clean (110) surface of molybdenum, Hf atom (in C11H13Hf; bonded to H and 11 C, and to 3 Mo of the surface) of reacted HfCp2Me2 (split into C11H13Hf (on Mo) and CH3 (on Mo)), coverage 0.89 per nm² / r2SCAN+rVV10 (remark: other products may be lower) / bond length Hf-H: 2.16 Å / shortest bond length Hf-C: 2.30 Å / longest bond length Hf-C: 2.56 Å / shortest bond length Hf-Mo (to the surface): 3.00 Å / longest bond length Hf-Mo (to the surface): 3.40 Å / height above the adsorbate-free surface's top heavy atom: 2.8 Å
α-cristobalite SiO2(101) with 4.9 Q³ silanols/nm², Hf atom (in C2H7HfO2; bonded to H and 2 O, and to 2 O of the surface) of the adsorbed product of the step O-Hf(OMe)3* → O-HfH(OMe)2* + H2C=O (earlier: Hf(OMe)4 monomer binds at O-H and loses OMe as MeOH), coverage 0.61 per nm² / r2SCAN+rVV10 (remark: the product may have lower forms) / bond length Hf-H: 1.84 Å / shortest bond length Hf-O: 1.95 Å / longest bond length Hf-O: 2.01 Å / shortest bond length Hf-O (to the surface): 1.94 Å / longest bond length Hf-O (to the surface): 2.33 Å / height above the adsorbate-free surface's top heavy atom: 1.1 Å